Calculated properties

Task: estimate the r²SCAN+rVV10 result for C6H10Cl4N2Pt (P21/c).
Answer: formation energy -0.2 eV per atom

Task: estimate the r²SCAN+U result for Cs2LiMo3F12 (R-3m).
Answer: formation energy -2.9 eV per atom

Task: estimate the r²SCAN+rVV10 result for Cs2Li2SiS4 (P-1).
Answer: formation energy -1.4 eV per atom

Task: estimate the r2SCAN meta-GGA result for CsCdPdF6 (Imma).
Answer: formation energy -2.2 eV per atom

Task: estimate the r2SCAN meta-GGA result for Ta3Mo2Ir (P4/mmm).
Answer: formation energy -0.4 eV per atom

Task: estimate the r2SCAN meta-GGA result for SrNi2Cu (R3m).
Answer: formation energy 0.0 eV per atom

Task: estimate the r2SCAN meta-GGA result for AgZr6N4 (Cmcm).
Answer: formation energy -1.4 eV per atom

Task: estimate the r²SCAN+U result for Rb2CoPdO4 (Amm2).
Answer: formation energy -1.2 eV per atom

Q: What does r2SCAN meta-GGA give for KNa4Cu3F12 (Im-3)?
A: The formation energy is -2.4 eV per atom.

Task: estimate the r2SCAN meta-GGA result for Mg3TiPt4 (Pmma).
Answer: formation energy -0.9 eV per atom

Task: estimate the r2SCAN meta-GGA result for YPdGa3 (Pnma).
Answer: formation energy -0.7 eV per atom

Q: What does r2SCAN meta-GGA give for Sb3O(PO4)3 (P2_1/m)?
A: The formation energy is -1.9 eV per atom.